## elementary step Mo(cyclo[C(CH2CH2)CHCHCHCH])(ads) → Mo(ads) + cyclo[C(CH2CH2)CHCHCHCH](ads) on the Mo(110) surface
harmonic transition-state theory on rev-vdW-DF2 results
remark: this method missed its lab check on barriers; an adsorbate's ring lies on the surface, and has nearly left its metal; the barrier may be far too high, as the path may not begin at the reactant's lowest pose
log10 of the rate constant of the forward reaction in s⁻¹ at 200 °C: 6.7
log10 of the rate constant of the forward reaction in s⁻¹ at 300 °C: 7.7
log10 of the rate constant of the forward reaction in s⁻¹ at 400 °C: 8.5

## CH3O* → CH3* + O* on the Al-terminated D0₂₃ ZrAl3(110) surface
harmonic transition-state theory on rev-vdW-DF2 results
remark: this method missed its lab check on barriers
log10 of the rate constant of the forward reaction in s⁻¹ at 200 °C: 0.2
log10 of the rate constant of the forward reaction in s⁻¹ at 300 °C: 2.6
log10 of the rate constant of the forward reaction in s⁻¹ at 400 °C: 4.4
base-10 logarithm of the per-site reverse rate constant in s⁻¹ at 300 °C and unit coverages: -6.8

## CH2CHCHCH2* dissociation to CH2CHCHCH* + H* on the HfN(100) surface exposing both Hf and N
harmonic transition-state theory on RPBE//rev-vdW-DF2 results
log10 of the rate constant of the forward reaction in s⁻¹ at 200 °C: -5.5
log10 of the rate constant of the forward reaction in s⁻¹ at 300 °C: -2.2
log10 of the rate constant of the forward reaction in s⁻¹ at 400 °C: 0.1
base-10 logarithm of the per-site reverse rate constant in s⁻¹ at 300 °C and unit coverages: 3.7
log10 of the fraction of gas-phase collisions with the surface that lead to reaction at 300 °C: -7.4

## O2(ads) → 2 O(ads) on Rh(111) covered with 9.9 CO nm⁻², 1.01 nm² cell
harmonic transition-state theory on r²SCAN+rVV10//rev-vdW-DF2 results
remark: the same calculation in rev-vdW-DF2 missed its lab check on clean surfaces' barriers; the slab's lower magnetic state isn't used
log10 of the rate constant of the forward reaction in s⁻¹ at 200 °C: 10.3
log10 of the rate constant of the forward reaction in s⁻¹ at 300 °C: 10.7
log10 of the rate constant of the forward reaction in s⁻¹ at 400 °C: 11.1
base-10 logarithm of the per-site reverse rate constant in s⁻¹ at 300 °C and unit coverages: -10.6

## CH3CH2CHC* → CH3CHCHC* + H* on Pt(111)
harmonic transition-state theory on rev-vdW-DF2 results
remark: this method missed its lab check on barriers
log10 of the rate constant of the forward reaction in s⁻¹ at 200 °C: 5.9
log10 of the rate constant of the forward reaction in s⁻¹ at 300 °C: 7.2
log10 of the rate constant of the forward reaction in s⁻¹ at 400 °C: 8.2
base-10 logarithm of the per-site reverse rate constant in s⁻¹ at 300 °C and unit coverages: 7.0

## surface reaction H2O* → OH* + H* over IrSi(011), Si-terminated, axes b < a < c, with a preadsorbed Si density of 15.3 per nm², 1.57 nm² cell
harmonic transition-state theory on r²SCAN+rVV10//rev-vdW-DF2 results
remark: the same calculation in rev-vdW-DF2 missed its lab check on clean surfaces' barriers; the surface itself rearranges; the layer is metastable
log10 of the rate constant of the forward reaction in s⁻¹ at 200 °C: 12.7
log10 of the rate constant of the forward reaction in s⁻¹ at 300 °C: 12.6
log10 of the rate constant of the forward reaction in s⁻¹ at 400 °C: 12.6
base-10 logarithm of the per-site reverse rate constant in s⁻¹ at 300 °C and unit coverages: -5.4

## CH3CH2I* → CH2CH2I* + H* on EtCp-precovered Ir(111) (1.9 EtCp/nm²), 1.61 nm² cell
harmonic transition-state theory on RPBE//rev-vdW-DF2 results
remark: further bonds break past the saddle
log10 of the rate constant of the forward reaction in s⁻¹ at 200 °C: 8.9
log10 of the rate constant of the forward reaction in s⁻¹ at 300 °C: 9.6
log10 of the rate constant of the forward reaction in s⁻¹ at 400 °C: 10.1
base-10 logarithm of the per-site reverse rate constant in s⁻¹ at 300 °C and unit coverages: 10.2

## the reaction CHNH2* → NH2* + CH* on Al/Cu-terminated θ-CuAl2(101)
harmonic transition-state theory on RPBE//rev-vdW-DF2 results
log10 of the rate constant of the forward reaction in s⁻¹ at 200 °C: 3.1
log10 of the rate constant of the forward reaction in s⁻¹ at 300 °C: 5.0
log10 of the rate constant of the forward reaction in s⁻¹ at 400 °C: 6.4
base-10 logarithm of the per-site reverse rate constant in s⁻¹ at 300 °C and unit coverages: -1.0

## SiFI3(ads) → SiI3(ads) + F(ads) on hexagonal MoSi2(10-11) (Si termination)
harmonic transition-state theory on RPBE//rev-vdW-DF2 results
remark: the reactant is unbound in this method, so this means little
log10 of the rate constant of the forward reaction in s⁻¹ at 200 °C: 1.1
log10 of the rate constant of the forward reaction in s⁻¹ at 300 °C: 3.1
log10 of the rate constant of the forward reaction in s⁻¹ at 400 °C: 4.5

## the reaction SiCl4* → SiCl3* + Cl* on Co/Si-terminated CoSi(100) precovered with 3.4 CH2CHCH2 per nm², 1.17 nm² cell
harmonic transition-state theory on optB88-vdW//rev-vdW-DF2 results
remark: the same calculation in rev-vdW-DF2 missed its lab check on clean surfaces' barriers; the layer rearranges into a higher form than its reference, and a lower one may exist; may be too fast, as any rise to the separated fragments isn't counted
log10 of the rate constant of the forward reaction in s⁻¹ at 200 °C: 2.7
log10 of the rate constant of the forward reaction in s⁻¹ at 300 °C: 4.4
log10 of the rate constant of the forward reaction in s⁻¹ at 400 °C: 5.7
log10 of the reactive sticking probability at 300 °C, assuming no blocking by the layer: -6.9

## H2* → 2 H* on Si-terminated CoSi2(111) with 9.9 Cl atoms per nm² preadsorbed, 1.12 nm² cell
harmonic transition-state theory on rev-vdW-DF2 results
remark: this method missed its lab check on clean surfaces' barriers; the surface itself rearranges; the layer rearranges into a lower form than its reference; the layer has a lower arrangement that the search missed; the barrier may be too high, as the path starts above the reactants' lowest state; counts from the reactant's rearranged layer; the top may be too high, as its layer is in a higher form than the reactant's; may include a further rebuilding of the surface; DFT didn't follow the whole path
log10 of the rate constant of the forward reaction in s⁻¹ at 200 °C: -5.4
log10 of the rate constant of the forward reaction in s⁻¹ at 300 °C: -2.6
log10 of the rate constant of the forward reaction in s⁻¹ at 400 °C: -0.6

## dissociation of adsorbed Al(CH3CH(CH2)CH3)2(Cp) into Al(CH3CH(CH2)CH3)(Cp) and CH3CH(CH2)CH3, both adsorbed, on Al-terminated Ni2Al3(10-11)
harmonic transition-state theory on rev-vdW-DF2 results
remark: this method missed its lab check on barriers; an adsorbate's ring lies on the surface, and has nearly left its metal
log10 of the rate constant of the forward reaction in s⁻¹ at 200 °C: 7.6
log10 of the rate constant of the forward reaction in s⁻¹ at 300 °C: 8.4
log10 of the rate constant of the forward reaction in s⁻¹ at 400 °C: 9.0